Simulation summary

NbVRu4Zn2 (P4/mmm) (+1% uniaxial strain along [110], other dimensions held) was studied in r²SCAN, where its mean nearest-neighbour (NN) spacing equals 2.622 Å, its minimum first-shell coordination distance d_min of Nb equals 2.665 Å and its d_max from Nb to its first coordination shell equals 2.682 Å. Within r²SCAN, Nb3SnO6 (P6322) is found to have a V/N of 14 Å3/atom. C18H12P4 (No. 2) was studied in LDA (remark: doubtful: it includes the strain energy of another functional's geometry), where its formation energy equals 0.2 eV/atom. CoNiAs (No. 62) was studied in HSE06, where its theoretical band gap equals 0.0 eV. HfNb2WC3 (No. 160) (under an applied pressure of 6 GPa) was studied in r²SCAN, where its a equals 3.125 Å, its unit-cell edge length c equals 30.30 Å, its crystal density equals 11.36 g/cm3, its mean nearest-neighbour (NN) spacing equals 2.177 Å, its minimum first-shell coordination distance d_min of C equals 2.100 Å and its d_max from C to its first coordination shell equals 2.281 Å. Within HSE06, GaAl7P2As6 (No. 6) is found to have a V/N of 22 Å3/atom. V3PdN (No. 221) was studied in LDA, where its V/N equals 12 Å3/atom. Within r²SCAN, HfTaO4 (No. 129) (under an applied pressure of 5 GPa) is found to have a change in cell volume of -1.648 %.